Calculated properties

| compound | symmetry | theory | calculated direct band gap [eV] |
|---|---|---|---|
| PbSi5 | C2/m | B3PW91 | 1.016 |